Calculated properties

CGeNbZr (P-3m1) was studied in DFT (PBEsol), where its density of states within about 0.2 eV of the Fermi energy equals 0.369 states/eV per atom, its G_VRH equals 104.3 GPa, its aggregate Young's modulus Y (VRH) equals 262.2 GPa, its C11 equals 289.8 GPa, its C12 equals 114.4 GPa and its C13 equals 130.2 GPa.
The (110) facet of CsCl-type ScZn (4.7-Å-thick slab) was studied in r²SCAN+D3(BJ)-ATM, where its density of states within about 0.2 eV of the Fermi energy equals 1.619 states/eV per atom.
the Ca-Zr-Ir-Al compound CaZrIr2Al (I-4m2) was studied in r²SCAN+SOC, where its density of states within about 0.2 eV of the Fermi energy equals 0.499 states/eV per atom.
Within DFT (PBEsol), MgYTl (P-62m) is found to have a density of states within about 0.2 eV of the Fermi energy of 0.204 states/eV per atom.
The (101) facet of Mn2Co4Ga2C (manganese cobalt gallium carbide) (I4/mmm) (8.4-Å-thick slab) was studied in DFT (PBEsol), where its density of states within about 0.2 eV of the Fermi energy equals 0.905 states/eV per atom and its largest atomic spin magnetic moment equals 2.756 μB.
Within SG4, the (111) facet of Ti-Ga compound Ti3Ga (Pm-3m) (11.5-Å-thick slab) is found to have a density of states within about 0.2 eV of the Fermi energy of 1.456 states/eV per atom.
Within MS-B86bl, the (100) surface of MgYAl4 (Immm) (4.5 Å film) is found to have a density of states within about 0.2 eV of the Fermi energy of 0.608 states/eV per atom.
The (111) surface of L12 AgCu3 (Pm-3m) (8.6 Å film) was studied in LDA (VWN), where its density of states within about 0.2 eV of the Fermi energy equals 0.265 states/eV per atom.